First-principles data

According to r2SCAN meta-GGA, ScCuSnS₃ (space group No. 36) has a hole mass (harmonic mean over directions) of 1.234 m_e.
At the r2SCAN meta-GGA level, RbKZn₂P₂ (space group No. 164) shows a hole mass (harmonic mean over directions) of 0.220 m_e.
At the DFT-LDA level, Zn6TeS5 (space group P31m) shows a hole mass (harmonic mean over directions) of 0.381 m_e.
At the r2SCAN meta-GGA level, BSeS (space group P-1) shows a hole mass (harmonic mean over directions) of 0.899 m_e.
According to mBJ, WSe₃O₁₂ (space group No. 148) has a hole mass (harmonic mean over directions) of 2.762 m_e.
At the r2SCAN+rVV10 level, Tl₄ZrSe₄ (space group No. 12) shows a hole mass (harmonic mean over directions) of 0.370 m_e.
At the DFT (PBEsol) level, ferric arsenate (space group No. 31) (remark: not the ground state; doubtful: the gap is so narrow that the bands may be inverted) shows a hole mass (harmonic mean over directions) of 1.292 m_e.
According to DFT (PBEsol), Zn₅In₂Te₄Se₄ (space group No. 5) has a hole mass (harmonic mean over directions) of 0.359 m_e and an energy of mixing from Zn5In2Se8 and Zn5In2Te8 in the I-4m2 structure of 16.65 meV/atom.
At the r2SCAN+SOC level, a two-dimensional (2D) nanosheet of ordered W₀.₂Mo₀.₈Se₂ (space group No. 8) (1L nanosheet) shows a hole mass (harmonic mean over directions) of 0.509 m_e.
At the DFT-LDA level, SiBiTe₃ (space group No. 162) shows a hole mass (harmonic mean over directions) of 0.579 m_e.
At the PBEsol+D3(BJ) level, K2CdGeS4 (space group I-42m) (remark: doubtful) shows a hole mass (harmonic mean over directions) of 0.896 m_e.
At the MGGAC level, SrGeV₂O₈ (space group No. 12) shows a hole mass (harmonic mean over directions) of 1.923 m_e.
According to r2SCAN+SOC, HgZn₄S₂Te₃ (space group No. 8) has a hole mass (harmonic mean over directions) of 0.219 m_e.
According to BEEF-vdW, FrSnAs (space group No. 186) has a hole mass (harmonic mean over directions) of 0.232 m_e.
At the r2SCAN meta-GGA level, Au₃TaSe₄ (space group No. 215) shows a hole mass (harmonic mean over directions) of 0.432 m_e, a shear modulus (Hill average) of 16.41 GPa, a Young's modulus (Hill average) of 42.21 GPa, an elastic constant C11 of 62.89 GPa, an elastic constant C12 of 17.86 GPa and an elastic constant C44 of 13.25 GPa.
According to r2SCAN+D4, Ca2AuO2Br (space group R-3m) (remark: doubtful) has a hole mass (harmonic mean over directions) of 7.265 m_e.